Calculations on the reaction NH3 → NH2* + H* (dissociative adsorption) on (0001) face of ruthenium with 0.25 monolayer of atomic oxygen in a (2×2) superstructure on threefold hcp sites (1.01 nm² cell) with RPBE//r²SCAN+rVV10 (remark: r2SCAN+rVV10 missed its lab check on barriers) yield a surface reaction barrier from the adsorbed reactant, E$_{act}$ of 1.55 eV, an E$_{TS}$ relative to separated reactants of 0.66 eV and a reverse barrier of 0.22 eV.

Calculations on the reaction [CH3O3S]* + Hf(NMe2)4 → NMe2* + [CH3O3S]Hf(NMe2)3 (Hf(NMe2)4 = tetrakis(dimethylamido)hafnium) at a full inhibitor layer of methanesulfonic acid (bound by MeSO3H + OH* → CH3SO3* + H2O; 3.4 per nm²), less one molecule per cell, on amorphous SiO$_{2}$ with 4.1 OH/nm² (1.45 nm² cell) with r²SCAN+rVV10 (remark: not checked against measurements; one patch of a glass that a learned potential made; the slab has a lower form) yield a final-state energy with products adsorbed, relative to reactants at infinite separation of -1.28 eV.

Calculations on a Zn$_{\mathrm{Ga}}$ center in monoclinic GaInO$_{4}$Zn (P2/m, No. 10) (with its cations ordered, net spin 2 μB at charge +1 and 1 μB at charge 0, in a metastable form at charge +1) with hybrid DFT (HSE06) (remark: such energies were too low in their lab check) yield a vertical emission energy for radiative capture of an electron by the defect in charge state +1 of 2.10 eV and an E$_{abs}$ for hole photoemission to the valence band from q = +1 (vertical) of 0.92 eV.

Calculations on a freestanding HfO$_{2}$ membrane with (112) faces and 8 cation layers, derived from the tetragonal P42/nmc polymorph (indexed on a 3.6 × 3.6 × 5.2 Å cell, with 3 HF taken up on each face per 36 Å² cell) with one-shot HSE06 on r²SCAN+rVV10 orbitals and geometries (remark: not checked against measurements; it may have no barrier to the lower form; sensitive to the arrangement of H; only metastable; the k-mesh can miss a band edge) yield an average ionization potential of the two surfaces of 8.55 eV, a χ (mean of both faces) of 2.05 eV and a calculated VBM–CBM gap (counting any surface states) of 6.50 eV.

With transition-state theory on r²SCAN+rVV10, we obtain for the reaction C3H8Cl2NSi* + H* → C3H9Cl2NSi at a full inhibitor layer of trichloro(propyl)silane (bound by Si(nPr)Cl3 + H* → SiC3H7Cl2* + HCl; 2.6 per nm²) on a-Si$_{3}$N$_{4}$ with an areal density of 4.3 per nm² for NH$_{2}$ and 4.3 per nm² for NH (1.16 nm² cell) (remark: this method missed its lab check on layers' densities and losses; its edge-sharing tetrahedra may be unusually reactive; one patch of a glass that a learned potential made; the slab has a lower form) an Arrhenius activation energy for the forward reaction (250 °C) of 2.75 eV, a log10(A/s⁻¹) for the forward reaction at 250 °C of 13.5 and a lg(k$_{forward}$/s⁻¹) at 250 °C of -13.1.

Calculations on a free-standing (100) film of 6 cation layers cut from brookite (Pbca) TiO2 (indexed on a 9.2 × 5.4 × 5.1 Å cell, with 1 H2O taken up on each face per 28 Å² cell) with one-shot HSE06 on r²SCAN+rVV10 orbitals and geometries (remark: this method missed its lab check; sensitive to the arrangement of H; the k-mesh can miss a band edge) yield a bulk-referenced ionization potential (average of the two surfaces) of 8.14 eV.

Calculations on a surface Mo atom (bonded to 2 O and 10 Mo, and to O of the adsorbate; 1.1 Å below the adsorbate-free surface's top heavy atom) beside the adsorbed product of the step H2O → OH* + H* (H2O dissociates at a bond to H) on Mo(110) surface with a 1/2 ML (2×1) oxygen overlayer in threefold sites (coverage 0.89 per nm²) with r²SCAN+rVV10 (remark: the product may have lower forms) yield a length of the shortest molybdenum–oxygen bond of 2.04 angstrom, a distance from Mo to its farthest bonded O neighbor of 2.07 angstrom, a minimum bond distance r$_{min}$(Mo–Mo) of 2.68 angstrom, a longest Mo–Mo bond of 3.17 angstrom and a distance from surface Mo to the bonded O atom of the adsorbate of 2.25 angstrom.

Calculations on the aqueous cleavage of the Si-N bond of Si(NHSiH3)2F-NHSiH3 (a cluster model of silicon nitride) by water (helped by NH4⁺) (3 further explicit waters, etchant at 1 mol/L, an alternative to the lowest path found, associative path) with PBE0-D3(BJ)/SMD//B3LYP-D4 (remark: this method missed its lab check; ωB97M-V's Si-N barriers are far below those from measured etch rates) yield an overall free-energy barrier ΔG‡ (25 °C, largest climb from the reactants or any earlier minimum) of 68.4 kJ mol⁻¹.

With transition-state theory on r²SCAN+rVV10, we obtain for the reaction AsH3 → AsH2* + H* (opening one of the surface's Si-Si bonds) on Si(100)-(2×1), with one H on each dimer atom (1.18 nm² cell, gas at 10 Pa) (remark: this method missed its lab check on sticking probabilities) an Arrhenius activation energy referenced to the adsorbed state at 250 °C of 1.75 eV, a log10 of the pre-exponential factor for the reaction from the adsorbed state in s⁻¹ at 250 °C of 11.7, a log10 of the rate constant from the adsorbed state in s⁻¹ at 250 °C of -5.2, a lg(k$_{rev}$/s⁻¹), T = 250 °C of -6.8 and a log10 of the reaction probability at 250 °C of -18.8.

With harmonic transition-state theory on optB88-vdW//rev-vdW-DF2, we obtain for the reaction Cu(dmap)2* + H* → Cu(dmap)* + Hdmap* on Al-terminated θ-CuAl2(001) (Hdmap: 1-dimethylamino-2-propanol, dmap: 1-dimethylamino-2-propoxide) (remark: the same calculation in rev-vdW-DF2 missed its lab check on barriers; an earlier saddle may be higher) a log10 of the forward rate constant in s⁻¹ at 200 °C, per site at unit coverages of -2.2, a log10 of the forward rate constant in s⁻¹ at 300 °C, per site at unit coverages of 0.4, a log10 of the forward rate constant in s⁻¹ at 400 °C, per site at unit coverages of 2.3 and a log10 of the backward rate constant in site⁻¹ s⁻¹ at 300 °C and unit coverages of 4.6.